{"formula": "Y on W's site in free-standing monolayer 2H-WS2", "xc": "dielectric-dependent range-separated hybrid r²SCAN", "remark": "such values missed their lab check", "trap level Et − Ev (-1/-2) [eV]": 2.39, "trap depth Ec − Et (-1/-2) [eV]": 0.54, "ε(-1/-2) − E_vac [eV]": -4.04}
{"formula": "a-In–Ga–Zn–O with cation ratio In:Ga:Zn = 10:1:1", "case": "O atom (neighbours In at 2.02 Å (which has 5 O), In at 2.04 Å (5 O), In at 2.15 Å (4 O); 3.19 Å from the defect) at an O vacancy (charge 0; the missing O was bonded to 2 In and 1 Ga; nearest metals In at 1.7 Å, In at 1.8 Å, Ga at 2.2 Å, In at 3.6 Å and Zn at 3.8 Å), convolved with a 1 eV broadening function, energies calibrated on the observed peak of ZnO", "xc": "r²SCAN with a full core hole", "remark": "such values missed their lab check; a learned potential made the glass; it may ionize in a larger cell", "E_onset (O K-edge, σ = 0.25 Mb) [eV]": 531.25, "O K-edge XAS centroid (528–548 eV) [eV]": 538.47, "O K-edge XAS peak position (1st of 4 peaks) [eV]": 533.7, "O K-edge absorption peak energy (2nd of 4 peaks) [eV]": 538.0, "energy of the 3rd of 4 absorption maxima at the oxygen K edge [eV]": 539.9, "O K-edge NEXAFS peak position (4th of 4) [eV]": 546.2}